r²SCAN on HSE06 geometries gives a nearest-neighbor N_O–N_O pair in tetragonal germanium(IV) oxide (charge -1, spin 1/2, about C1 symmetry, nucleus: O with 3 Ge at 1.87 to 1.93 Å, 2.68 Å from the atom with the most spin) (remark: in a test radical the isotropic part was over 25% off the all-electron value) an isotropic ¹⁷O hyperfine coupling a of -7.39 MHz and an axial ¹⁷O hyperfine coupling b (A∥ = a + 2b) of -3.76 MHz. DD-PBE0 on HSE06 geometries gives Ta_Al in α-aluminum(III) oxide [R3̄c, #167] (charge -1, spin 3/2, about C3 symmetry, nucleus: O with 3 Al at 1.79 to 1.92 Å and 1 Ta at 2.11 Å, 2.11 Å from the atom with the most spin, mean of 3 alike) an isotropic ¹⁷O hyperfine coupling a of 0.48 MHz, an axial ¹⁷O hyperfine coupling b (A∥ = a + 2b) of 2.03 MHz, a quadrupole coupling eQVzz/h of ¹⁷O of 2.19 MHz and a net spin on the atom (in its Voronoi cell) of 0.134 electrons. r²SCAN on HSE06 geometries predicts that a nearest-neighbor Sn_Hf–Ba_Hf pair in monoclinic hafnium(IV) oxide (charge -1, spin 1/2, about C1 symmetry, nucleus: O with 1 O at 2.04 Å and 3 Hf at 2.11 to 2.23 Å, with the most spin) (remark: in a test radical the isotropic part was over 25% off the all-electron value) has an isotropic ¹⁷O hyperfine coupling a of -103 MHz and an axial ¹⁷O hyperfine coupling b (A∥ = a + 2b) of -86.1 MHz. PBEsol on HSE06 geometries gives a nearest-neighbor V_O–Hf_La pair in A-lanthanum sesquioxide (charge -3, spin 1, on the O site with 4 La at a mean 2.39 Å, about Cs symmetry, nucleus: O with 1 Hf at 2.04 Å and 3 La at 2.43 to 2.61 Å, 2.61 Å from the atom with the most spin) (remark: the ground state is unsure) an isotropic ¹⁷O hyperfine coupling a of -0.82 MHz, an axial ¹⁷O hyperfine coupling b (A∥ = a + 2b) of -1.67 MHz and a net spin on the atom (in its Voronoi cell) of 0.079 electrons. r²SCAN on HSE06 geometries predicts that La_Zr in monoclinic zirconium(IV) oxide [P2₁/c, #14] (charge +2, spin 3/2, about C1 symmetry, nucleus: O with 3 Zr at 2.09 to 2.27 Å and 1 O at 2.31 Å, 8.04 Å from the atom with the most spin) (remark: a lower, rearranged state exists; in a test radical the isotropic part was over 25% off the all-electron value) has an isotropic ¹⁷O hyperfine coupling a of -23.4 MHz and an axial ¹⁷O hyperfine coupling b (A∥ = a + 2b) of -21.4 MHz. DD-PBE0 on HSE06 geometries predicts that a nearest-neighbor Ti_Hf–F_O pair in hafnium zirconate [Pc, #7] (polar orthorhombic phase, Hf and Zr in alternate (001) planes, charge 0, spin 1/2, on the O site with 2 Hf and 1 Zr at a mean 2.11 Å, about C1 symmetry, nucleus: O with 1 Ti at 2.08 Å, 2 Zr at 2.12 to 2.24 Å and 1 Hf at 2.22 Å, 2.08 Å from the atom with the most spin) has an isotropic ¹⁷O hyperfine coupling a of 2.47 MHz, an axial ¹⁷O hyperfine coupling b (A∥ = a + 2b) of -1.37 MHz, a quadrupole coupling eQVzz/h of ¹⁷O of -1.22 MHz and a net spin on the atom (in its Voronoi cell) of 0.004 electrons. DFT-HSE06 gives N on O's site next to Na on Mg's site in MgO [Fm-3m] (charge +3, spin 1/2, about C1 symmetry, nucleus: O with 5 Mg at 2.02 to 2.14 Å and 1 Na at 2.27 Å, 2.47 Å from the atom with the most spin) an isotropic ¹⁷O hyperfine coupling a of -13.6 MHz, an axial ¹⁷O hyperfine coupling b (A∥ = a + 2b) of -11.6 MHz, a quadrupole coupling eQVzz/h of ¹⁷O of 1.22 MHz, a field-gradient asymmetry η of 0.52, a net spin on the atom (in its Voronoi cell) of 0.067 electrons and a net s spin on the atom (in its PAW sphere) of 0.002 electrons. PBEsol on HSE06 geometries predicts that N on O's site next to Ti on Hf's site in HfSiO4 [I41/amd] (charge 0, spin 1/2, about Cs symmetry, nucleus: O with 1 Si at 1.62 Å, 1 Hf at 2.09 Å and 1 Ti at 2.26 Å, 2.75 Å from the atom with the most spin, mean of 2 alike) has an isotropic ¹⁷O hyperfine coupling a of -3.57 MHz, an axial ¹⁷O hyperfine coupling b (A∥ = a + 2b) of -3.42 MHz, a quadrupole coupling eQVzz/h of ¹⁷O of 2.85 MHz and a net spin on the atom (in its Voronoi cell) of 0.019 electrons. PBEsol on HSE06 geometries predicts that Pt on Sn's site in rutile SnO2 [P42/mnm] (charge +1, spin 1/2, about D2h symmetry, nucleus: O with 1 Pt at 2.00 Å and 2 Sn at 2.08 to 2.11 Å, 2.0 Å from the atom with the most spin, mean of 4 alike) has an isotropic ¹⁷O hyperfine coupling a of -2.18 MHz, an axial ¹⁷O hyperfine coupling b (A∥ = a + 2b) of -7.70 MHz, a quadrupole coupling eQVzz/h of ¹⁷O of 7.83 MHz and a net spin on the atom (in its Voronoi cell) of 0.048 electrons. r²SCAN on HSE06 geometries predicts that Hᵢ in zircon-type ZrSiO₄ (charge 0, spin 1/2, about C1 symmetry, nucleus: O with 1 Si at 1.61 Å and 2 Zr at 2.21 to 2.22 Å, 2.22 Å from the atom with the most spin) (remark: this charge is never the stable one; in a test radical the isotropic part was over 25% off the all-electron value) has an isotropic ¹⁷O hyperfine coupling a of 2.30 MHz and an axial ¹⁷O hyperfine coupling b (A∥ = a + 2b) of -1.00 MHz. r²SCAN on HSE06 geometries gives Mn_Ti in rutile titanium(IV) oxide [P4₂/mnm, #136] (charge -1, spin 2, about D2h symmetry, nucleus: O with 2 Ti at 1.89 to 1.98 Å and 1 Mn at 1.95 Å, 1.95 Å from the atom with the most spin, mean of 4 alike) (remark: in a test radical the isotropic part was over 25% off the all-electron value) an isotropic ¹⁷O hyperfine coupling a of -2.05 MHz and an axial ¹⁷O hyperfine coupling b (A∥ = a + 2b) of 1.62 MHz. r²SCAN on HSE06 geometries predicts that a nearest-neighbor Cuᵢ–C_O pair in low quartz (silicon(IV) oxide) (charge +2, spin 1/2, about C1 symmetry, nucleus: O with 2 Si at 1.60 to 1.61 Å, 2.67 Å from the atom with the most spin) (remark: may be spin-contaminated; in a test radical the isotropic part was over 25% off the all-electron value) has an isotropic ¹⁷O hyperfine coupling a of -25.3 MHz and an axial ¹⁷O hyperfine coupling b (A∥ = a + 2b) of -5.43 MHz.